Ta₃SeI₃Br₄ (space group P3m1) by r²SCAN+rVV10 -> mean Bader charge on tantalum atoms 1.46 e, mean Bader charge on selenium atoms -0.74 e, mean Bader charge on iodine atoms -0.47 e, mean Bader charge on bromine atoms -0.55 e
K₂NaErBr₆ (potassium sodium erbium bromide) (space group P2₁/c) by r²SCAN+rVV10 -> minimum erbium–bromine bond distance d_min 2.75 Å, minimum sodium–bromine bond distance d_min 2.88 Å, minimum potassium–bromine bond distance d_min 3.25 Å
intermetallic YIr₂In₇ (space group I4/mmm) by DFT (r2SCAN) -> electron occupation of the 4d subshell per yttrium atom 2.3, band center ε_4d − EF of occupied Y states -2.24 eV, electron occupation of the 5d subshell per iridium atom 8.2, band center ε_5d − EF of occupied Ir states -2.35 eV, electron occupation of the 5s subshell per indium atom 1.1, band center ε_5s − EF of occupied In states -5.76 eV
Zr₄AlN₂ (zirconium aluminum nitride) (space group Cmcm) by DFT (r2SCAN) -> CIE L* 75, redness (a*) 0.00, b* 1, metric chroma C*ab 1
C21H25NO6 (space group P1) by r²SCAN + spin-orbit coupling -> band gap Eg including spin-orbit coupling (r2SCAN) 3.51 eV
NaAg₃TiS₄ (sodium silver titanium sulfide) (space group P4̄3m) by DFT (r2SCAN) -> CBM effective mass 2.20 m_0
CaSn(SO₄)₃ (space group R3c) by DFT (r2SCAN) -> mean Bader charge on calcium atoms 1.72 e, mean Bader charge on tin atoms 2.77 e, mean Bader charge on sulfur atoms 4.12 e, mean Bader charge on oxygen atoms -1.40 e
YAuAl (space group Pnma) by DFT (r2SCAN) -> minimum gold–aluminum bond distance d_min 2.61 Å, minimum yttrium–gold bond distance d_min 3.04 Å
intermetallic Sc₂Pd₃Cu₄ (space group C2/m) by DFT (r2SCAN) -> CIE L* 75, redness (a*) 0.00, b* -3, metric chroma C*ab 3
Cs3LaBi2Se6 (space group C2/m) by r²SCAN+rVV10 -> n-type DOS effective mass 0.88 m_0, effective density of states in the conduction band at room temperature 2.1e+19 cm⁻³, E_CB2 − E_CB1 0.70 eV, effective hole mass 1.5 m_0, valence band DOS mass 4.1 m_0, effective density of states in the valence band at room temperature 2.1e+20 cm⁻³
CsMg₄Mn₆O₁₅ (cesium magnesium manganese oxide) (space group Im3̄m) by r²SCAN+U -> N(EF) 0.045 per eV per atom
intermetallic Sc₄NiGa (space group C2/c) by DFT (r2SCAN) -> saturation magnetisation μ_0M_s 0.18 T, spin polarisation at the Fermi level 0.0 %
Ba₃Cu₂O₄Cl₂ (space group Pmma) by r²SCAN+U -> computed band gap 1.77 eV
Ba2RhZn3Sn4 (space group P-4m2) by DFT (r2SCAN) -> mean Bader charge on barium atoms 1.25 e, mean Bader charge on rhodium atoms -0.84 e, mean Bader charge on zinc atoms -0.13 e, mean Bader charge on tin atoms -0.32 e
intermetallic YNiGa₂Al₂ (space group Cmcm) by DFT (r2SCAN) -> formation energy from the elements -0.61 eV/atom
intermetallic MgZn₁₃ (space group Fm3̄c) by DFT (r2SCAN) -> electron occupation of the 3d subshell per zinc atom 10, band center ε_3d − EF of occupied Zn states -8.12 eV